r2SCAN+D3 predicts that amorphous As27Ge18S55 (remark: a learned potential made the glass) has a calculated band gap excluding tail states of 2.10 eV. r2SCAN with HSE06's shift predicts that amorphous As8Sb13Te79 (remark: a learned potential made the glass) has an index of refraction at 1550 nm of 4.917. r2SCAN with HSE06's shift gives amorphous As40Ga8Se52 (remark: a learned potential made the glass) an index of refraction at 1550 nm of 2.929. r2SCAN with HSE06's shift gives amorphous Sn75Ga20Zn5 oxide (remark: a learned potential made the glass) an index of refraction at 633 nm of 2.063.